Computed values

We ran py-sc-fermi, on r2SCAN's energies with HSE06's band edges on ZnMg$_{3}$O$_{4}$ [P6$_{3}$mc, No. 186] and found that its Fermi level at 700 K, above the valence-band top is 1.85 eV and its log10 of the free holes per cm³ at 700 K is 7.5.